Computed values

HSE predicts that a carbon substitutional on oxygen (C_{O}) in hexagonal La₂O₃ (net spin 1 μB at charge +1 and 2 μB at charge 0, in a metastable form at charge 0) (remark: one charge is never the lowest (negative U); such energies were too low in their lab check) has an E_opt (vertical), electron photoionization to the conduction band from charge 0 of 1.97 eV.
HISS gives S on Ge's site next to interstitial F in diamond-cubic Ge in Fd-3m (net spin 1 μB at charge 0 and 0 μB at charge -1) (remark: one charge is never the lowest (negative U); it has rearranged away from the named sites; such values missed their lab check) an E_opt (vertical), electron photoionization to the conduction band from charge -1 of 0.71 eV and a vertical transition energy for radiative hole capture, initial charge state -1 of 0.35 eV.